Pb5Ba in P6/mmm, #191, constrained to the BaSn5 lattice | r²SCAN+rVV10 (remark: doubtful) | density of states within about 0.2 eV of the Fermi energy 0.411 states/eV per atom
GaTi2 in Cmcm, #63 | mBEEF (remark: doubtful: the average over energy may be far from the value at the Fermi level itself, and can even change the other way) | density of states within about 0.2 eV of the Fermi energy 0.889 states/eV per atom
Pt3Pd3V2 in Fmmm, #69 | r2SCAN meta-GGA (remark: doubtful) | density of states within about 0.2 eV of the Fermi energy 0.900 states/eV per atom
Ag8Al in I4/mmm | r²SCAN+SOC (remark: doubtful) | density of states within about 0.2 eV of the Fermi energy 0.287 states/eV per atom
cubic perovskite BaNbO3 in Pm-3m, -1% biaxial strain in the (110) plane | r2SCAN meta-GGA | density of states within about 0.2 eV of the Fermi energy 0.248 states/eV per atom | E_strained − E_unstrained 2.994 meV/atom | average in-plane stress (tensile positive) -3.343 GPa
Ni2PdPtSiGe3 in Pm, #6, uniaxial strain ∥ [001]: -2.4%, transverse dimensions constant | GGA-PBEsol | density of states within about 0.2 eV of the Fermi energy 0.296 states/eV per atom | E_strained − E_unstrained 6.127 meV/atom | uniaxial tensile stress (negative in compression) -5.792 GPa
CrTi2HfN4 in R3m | r2SCAN meta-GGA | density of states within about 0.2 eV of the Fermi energy 0.304 states/eV per atom | electron spin polarization in an energy window around E_F -15.46 % | maximum site-projected spin moment 2.598 Bohr magnetons
Cd5NiTi2 in I4/mmm, #139 | HISS | density of states within about 0.2 eV of the Fermi energy 0.547 states/eV per atom
SnCo6Cr in P4/mmm, #123 | rVV10 (remark: doubtful) | density of states within about 0.2 eV of the Fermi energy 1.284 states/eV per atom | electron spin polarization in an energy window around E_F -60.71 % | maximum site-projected spin moment 1.482 Bohr magnetons
Al4CuCoNb2 in R-3m, #166 | GGA-PBEsol | density of states within about 0.2 eV of the Fermi energy 0.774 states/eV per atom
PdNbTaSe6 in Cm, #8, constrained to the TaNbPdS6 lattice | HSEsol | density of states within about 0.2 eV of the Fermi energy 0.126 states/eV per atom
Mg3Pd3P4 in P-43m | GGA-PBEsol (remark: doubtful) | density of states within about 0.2 eV of the Fermi energy 0.452 states/eV per atom